A boron dopant on a carbon site neighboring a phosphorus dopant on a silicon site (B_C–P_Si) in 4H-SiC (4H polytype, charge +1, spin 1/2, on the quasi-cubic site of C and the quasi-cubic site of Si, about C1 symmetry, nucleus: Si with 3 C at 1.87 to 1.90 Å and 1 B at 2.02 Å, 2.02 Å from the atom with the most spin) was studied in DFT-HSE06, where its net spin on the atom (in its Voronoi cell) equals 0.074 electrons, its net s spin on the atom (in its PAW sphere) equals 0.001 electrons, its net p spin on the atom (in its PAW sphere) equals 0.042 electrons and its net d spin on the atom (in its PAW sphere) equals 0.013 electrons. Within PBEsol on HSE06 geometries, the oxygen self-interstitial neighboring the oxygen self-interstitial (O_i–O_i) in HfO2 (Pca21) (charge -1, spin 1/2, about C1 symmetry, nucleus: Hf with 9 O at 2.03 to 2.85 Å, 2.08 Å from the atom with the most spin) (remark: this charge is never the stable one; the electron may be partly the host's own) is found to have a net spin on the atom (in its Voronoi cell) of -0.009 electrons. A lanthanum dopant on a zirconium site neighboring a niobium dopant on a zirconium site (La_Zr–Nb_Zr) in monoclinic ZrO2 (P21/c) (charge -1, spin 1/2, about C1 symmetry, nucleus: Nb with 7 O at 1.98 to 2.29 Å, part of the defect and with the most spin) was studied in DFT-HSE06, where its net spin on the atom (in its Voronoi cell) equals 0.752 electrons, its net s spin on the atom (in its PAW sphere) equals 0.005 electrons, its net p spin on the atom (in its PAW sphere) equals 0.006 electrons and its net d spin on the atom (in its PAW sphere) equals 0.735 electrons.